Calculated properties

Task: estimate the HSE06 on r2SCAN geometries result for F-43m 3C-SiC with Se impurities filling 6.25% of the C sites (N_Se = 3.0×10²¹ cm⁻³) (periodically doped with neutral impurities, r2SCAN cell parameters from before doping, excluding SOC) (remark: not checked against measurements).
Answer: EF relative to the CB edge (undoped host, equal number of excess electrons, jellium countercharge) 1.521 eV

Q: What does r2SCAN give for Se-substituted InSb (F-43m, 6.25% Se occupancy on the Sb site, 9.0×10²⁰ cm⁻³) (periodic doping, neutral charge state, lattice vectors held at pristine r2SCAN+rVV10 values, SOC off) (remark: not checked against measurements; the Fermi level is uncertain; the doped cell's gap is inverted; the sampled k-points may miss some valleys)?
A: The EF relative to the CB edge is 1.143 eV.

Task: estimate the r2SCAN result for α-Ga2O3:Ge (R-3c) with Ge_Ga on 3.12% of Ga sites, 1.3×10²¹ cm⁻³ (periodically doped with neutral impurities, r2SCAN cell parameters from before doping, excluding SOC) (remark: not checked against measurements).
Answer: rigid-band Fermi level above the CBM of the pristine host at the same electron density 1.280 eV and rigid-band density of states at the Fermi level of the undoped host at the same electron concentration 2e+21 per eV per cm³

Task: estimate the TASK on r2SCAN geometries result for C2/m β-Ga2O3 with 8.33% Ta-for-Ga substitution (3.2×10²¹ dopants per cm³) (dopants: neutral and periodic, site neighbors: 6 O, lattice: undoped r2SCAN, site symmetry: m, SOC: off) (remark: not checked against measurements; dopant states pin the Fermi level, so the carrier count is an estimate).
Answer: EF relative to the CB edge 1.193 eV

Task: estimate the TASK on r2SCAN geometries result for InGaZnO4 (space group R3m) with 4% W substitution on the In sublattice (4.9×10²⁰ cm⁻³) (Ga and Zn in separate layers, periodic neutral dopants, undoped r2SCAN lattice, site symmetry 3m, no SOC) (remark: not checked against measurements; dopant states pin the Fermi level, so the carrier count is an estimate).
Answer: rigid-band Fermi level above the CBM of the pristine host at the same electron density 0.356 eV and rigid-band density of states at the Fermi level of the undoped host at the same electron concentration 7e+20 per eV per cm³

Q: What does LAK on r2SCAN geometries give for ZnO (P63mc) with B on 1.39% of the Zn sites (5.9×10²⁰ cm⁻³) (periodic array of neutral dopants, at the undoped r2SCAN lattice, no spin-orbit coupling) (remark: not checked against measurements)?
A: The EF relative to the CB edge (undoped host, equal number of excess electrons, jellium countercharge) is 0.836 eV.

Q: What does TASK on r2SCAN geometries give for MgZnO2 (Pmc21) with 6.25% of the O sites occupied by Cl (2.6×10²¹ cm⁻³) (ordered alloy, periodic array of neutral dopants, site beside 2 Mg and 2 Zn, at the undoped r2SCAN lattice, site symmetry m, no spin-orbit coupling) (remark: not checked against measurements; another form is close in energy, and other methods may prefer it)?
A: The rigid-band Fermi level above the CBM of the pristine host at the same electron density is 1.484 eV and the rigid-band density of states at the Fermi level of the undoped host at the same electron concentration is 3.4e+21 per eV per cm³.

Task: estimate the LAK on r2SCAN geometries result for InN (P63mc) with Te on 2.78% of the N sites (8.9×10²⁰ cm⁻³) (periodic array of neutral dopants, at the undoped r2SCAN lattice, no spin-orbit coupling) (remark: not checked against measurements).
Answer: rigid-band Fermi level above the CBM of the pristine host at the same electron density 1.516 eV and rigid-band density of states at the Fermi level of the undoped host at the same electron concentration 1.6e+21 per eV per cm³

Q: What does TASK on r2SCAN geometries give for Ge-substituted GaSb (F-43m, 1.56% Ge occupancy on the Ga site, 2.7×10²⁰ cm⁻³) (periodic doping, neutral charge state, lattice vectors held at pristine r2SCAN+rVV10 values, SOC off) (remark: not checked against measurements; the sampled k-points may miss some valleys)?
A: The EF relative to the CB edge (undoped host, equal number of excess electrons, jellium countercharge) is 0.427 eV.

Q: What does TASK on r2SCAN geometries give for cubic ZnS (F-43m) with Al/(Al+Zn) = 1.56% (4.0×10²⁰ cm⁻³) (periodically doped with neutral impurities, r2SCAN cell parameters from before doping, excluding SOC) (remark: not checked against measurements)?
A: The EF relative to the CB edge is 0.634 eV.

Task: estimate the HSE06 on r2SCAN geometries result for F-doped Zn2SnO4 (P4122), 6.25% F_O, 3.1×10²¹ cm⁻³ (neutral dopants in a periodic supercell, site with 3 Zn and 1 Sn neighbours, lattice fixed at the undoped host's r2SCAN values, site symmetry 1, without spin-orbit coupling) (remark: not checked against measurements; another form is close in energy, and other methods may prefer it).
Answer: rigid-band Fermi level above the CBM of the pristine host at the same electron density 1.938 eV and rigid-band density of states at the Fermi level of the undoped host at the same electron concentration 3.4e+21 per eV per cm³

Q: What does TASK on r2SCAN geometries give for C2/m β-Ga2O3 with 5.56% I-for-O substitution (3.2×10²¹ dopants per cm³) (neutral-dopant supercell, site adjacent to 3 Ga atoms (1 on tetrahedral sites), cell held at the pristine r2SCAN lattice, spin-orbit coupling omitted) (remark: not checked against measurements)?
A: The EF relative to the CB edge is 1.581 eV.

Q: What does r2SCAN give for P-4m2 InAlP2 doped with 6.8×10^20 cm^-3 S on P sites (3.12% substitution) (periodically doped ordered alloy, neutral impurities, r2SCAN cell parameters from before doping, excluding SOC) (remark: not checked against measurements; the sampled k-points may miss some valleys)?
A: The EF relative to the CB edge (undoped host, equal number of excess electrons, jellium countercharge) is 0.267 eV.

Task: estimate the TASK on r2SCAN geometries result for α-phase Ga2O3 (R-3c) where H occupies 1.04% of the O sites, dopant density 6.5 × 10²⁰ cm⁻³ (periodically doped with neutral impurities, r2SCAN cell parameters from before doping, excluding SOC) (remark: not checked against measurements).
Answer: rigid-band Fermi level above the CBM of the pristine host at the same electron density 0.822 eV and rigid-band density of states at the Fermi level of the undoped host at the same electron concentration 1.4e+21 per eV per cm³

Q: What does TASK on r2SCAN geometries give for In2O3 (Ia-3) doped with niobium to 4.8×10²⁰ cm⁻³ (1.56% of the indium sites) (periodically repeated neutral dopants, site with 6 O neighbors and point symmetry 2, r2SCAN lattice constants of the pristine host, no SOC) (remark: not checked against measurements)?
A: The rigid-band Fermi level above the CBM of the pristine host at the same electron density is 1.110 eV and the rigid-band density of states at the Fermi level of the undoped host at the same electron concentration is 1.6e+21 per eV per cm³.

Task: estimate the TASK on r2SCAN geometries result for ZnTe (F-43m) with I on 3.12% of the Te sites (5.6×10²⁰ cm⁻³) (periodic array of neutral dopants, at the undoped r2SCAN+rVV10 lattice, no spin-orbit coupling) (remark: not checked against measurements; the sampled k-points may miss some valleys).
Answer: EF relative to the CB edge (undoped host, equal number of excess electrons, jellium countercharge) 0.476 eV